Computed values

compound; symmetry; case; theory; result; measured
La2Ru3CoAl4; P-4m2, no. 115; -; DFT-r2SCAN; "calculated density 6.621 g/cm³; mean distance to the closest neighbouring atom 2.592 Å; lattice parameter a 4.429 Å; c-axis length 9.562 Å; ⟨dNN⟩ (Al site, 5-fold coordination) 2.500 Å"; -
IrAlCl6; C2/m; -; r²SCAN+rVV10; "calculated density 4.075 g/cm³; mean distance to the closest neighbouring atom 2.331 Å; lattice parameter a 11.62 Å; cell parameter along the b axis 10.33 Å; c-axis length 5.964 Å; interaxial angle β in the conventional cell 100.5 °"; -
K2SCl4Br2; I4/mmm, no. 139; -; DFT-HSE06; "calculated density 2.689 g/cm³; mean distance to the closest neighbouring atom 2.616 Å; lattice parameter a 7.104 Å; c-axis length 10.08 Å; ⟨dNN⟩ (K site, 12-fold coordination) 3.560 Å"; -
Pb3MgS4; Cmmm, no. 65; -; DFT-HSE06; "calculated density 6.598 g/cm³; mean distance to the closest neighbouring atom 2.818 Å; lattice parameter a 8.230 Å; cell parameter along the b axis 11.58 Å; c-axis length 4.090 Å; ⟨dNN⟩ (Pb site, 6-fold coordination) 2.953 Å"; -
La3LuRu4Sn2; Amm2, no. 38; -; DFT-PBEsol; "calculated density 9.399 g/cm³; mean distance to the closest neighbouring atom 2.705 Å; lattice parameter a 4.377 Å; cell parameter along the b axis 10.01 Å; c-axis length 9.945 Å; mean first-shell distance ⟨R⟩ for the Ru site 2.887 Å"; -
wurtzite ZnTe; P63mc; started as wurtzite; DFT-r2SCAN; "calculated density 5.604 g/cm³; mean distance to the closest neighbouring atom 2.647 Å; lattice parameter a 4.313 Å; c-axis length 7.100 Å; shortest Zn–X distance (X any atom) 2.647 Å"; "a = 4.31, c = 7.09 Å (wurtzite, 298 K); ZnTe (F-43m): density = 5.6 g/cm³"
Fe6In2SnSb; P-6m2, no. 187; spins alternating (11-20) planes; DFT-r2SCAN; "calculated density 7.761 g/cm³; mean distance to the closest neighbouring atom 2.540 Å"; -
PdBiSn; R3m; -; DFT-r2SCAN; "calculated density 9.762 g/cm³; mean distance to the closest neighbouring atom 2.769 Å; lattice parameter a 3.622 Å; c-axis length 19.49 Å; ⟨dNN⟩ (Bi site, 3-fold coordination) 2.854 Å"; -
NiAu6In2; C2/m, no. 12; -; DFT-r2SCAN; "calculated density 15.52 g/cm³; mean distance to the closest neighbouring atom 2.816 Å; lattice parameter a 9.501 Å; cell parameter along the b axis 4.130 Å; c-axis length 8.608 Å; interaxial angle β in the conventional cell 111.4 °"; -
Sn3Hg3Se2Te4; C2/m, no. 12; C2/m order with 50% unlike pairs; DFT-r2SCAN; "calculated density 7.728 g/cm³; mean distance to the closest neighbouring atom 2.841 Å; lattice parameter a 22.50 Å; cell parameter along the b axis 4.359 Å; c-axis length 7.441 Å; interaxial angle β in the conventional cell 106.8 °"; -
MoVSSe3; P3m1; -; rev-vdW-DF2; "calculated density 5.983 g/cm³; mean distance to the closest neighbouring atom 2.472 Å; lattice parameter a 3.281 Å; c-axis length 12.38 Å; ⟨dNN⟩ (Mo site, 6-fold coordination) 2.498 Å"; -
Ca2ScTaO6; P4/mmm; -; DFT-r2SCAN; "calculated density 5.161 g/cm³; mean distance to the closest neighbouring atom 2.107 Å; lattice parameter a 4.000 Å; c-axis length 8.085 Å; ⟨dNN⟩ (Ca site, 12-fold coordination) 2.854 Å"; -
K2AuGaF6; C2/m, no. 12; -; DFT-PBEsol; "calculated density 4.104 g/cm³; lattice parameter a 7.380 Å; c-axis length 5.927 Å; interaxial angle β in the conventional cell 120.8 °; ⟨dNN⟩ (K site, 4-fold coordination) 2.552 Å"; -
Cu2ZnSiTe4; P1; -; DFT-r2SCAN; "calculated density 5.705 g/cm³; mean distance to the closest neighbouring atom 2.560 Å; lattice parameter a 7.291 Å; cell parameter along the b axis 7.292 Å; c-axis length 8.465 Å"; Cu2ZnSiTe4 (stannite, I-42m): density = 5.77 g/cm³ (300 K, X-ray)
C6H4BClF3PO2; C2/c, no. 15; -; r²SCAN+D3(BJ); "calculated density 1.685 g/cm³; mean distance to the closest neighbouring atom 1.255 Å; lattice parameter a 23.31 Å; cell parameter along the b axis 8.682 Å; c-axis length 9.445 Å; interaxial angle β in the conventional cell 92.00 °"; -
CaAg2; P6/mmm, no. 191; -; DFT-r2SCAN; "calculated density 6.023 g/cm³; mean distance to the closest neighbouring atom 2.906 Å; lattice parameter a 4.709 Å; c-axis length 3.673 Å; ⟨dNN⟩ (Ca site, 12-fold coordination) 3.281 Å"; -
Sr4Cd5La; P4/mmm, no. 123; -; DFT-r2SCAN; "calculated density 5.393 g/cm³; mean distance to the closest neighbouring atom 3.459 Å; lattice parameter a 4.008 Å; c-axis length 20.16 Å; mean first-shell distance ⟨R⟩ for the Cd site 3.595 Å"; -
ZnYGaSe2Te2; C2, no. 5; -; DFT-PBEsol; "calculated density 5.367 g/cm³; mean distance to the closest neighbouring atom 2.522 Å; lattice parameter a 8.704 Å; cell parameter along the b axis 9.220 Å; c-axis length 6.392 Å; interaxial angle β in the conventional cell 129.8 °"; -
MnPt7; I4/mmm, no. 139; -; DFT-PBEsol; calculated density 19.90 g/cm³; -
H4NiO2Br2; C2/m; -; DFT-PBEsol; "calculated density 3.608 g/cm³; mean distance to the closest neighbouring atom 1.397 Å; lattice parameter a 7.463 Å; cell parameter along the b axis 8.740 Å; c-axis length 3.658 Å; interaxial angle β in the conventional cell 100.9 °"; -
Mo2RuCo3; R-3m, no. 166; -; DFT-r2SCAN; "calculated density 10.06 g/cm³; mean distance to the closest neighbouring atom 2.500 Å; lattice parameter a 4.701 Å; c-axis length 12.15 Å; ⟨dNN⟩ (Mo site, 16-fold coordination) 2.840 Å"; -
palladium; Im-3m, no. 229; -; DFT-PBEsol; "calculated density 12.02 g/cm³; mean distance to the closest neighbouring atom 2.673 Å; lattice parameter a 3.087 Å; ⟨dNN⟩ (Pd site, 8-fold coordination) 2.673 Å"; Pd (Fm-3m): density = 12 g/cm³ (near STP)
Co2PtAl3; Cmmm; -; DFT-r2SCAN; "calculated density 8.808 g/cm³; mean distance to the closest neighbouring atom 2.481 Å; lattice parameter a 3.978 Å; cell parameter along the b axis 11.88 Å; c-axis length 3.143 Å; ⟨dNN⟩ (Co site, 14-fold coordination) 2.688 Å"; -
BaSrLa2N2O2; R3m, no. 160; R3m order with 10% unlike pairs; DFT-HSE06; "calculated density 6.009 g/cm³; mean distance to the closest neighbouring atom 2.503 Å; lattice parameter a 3.768 Å; c-axis length 75.88 Å"; -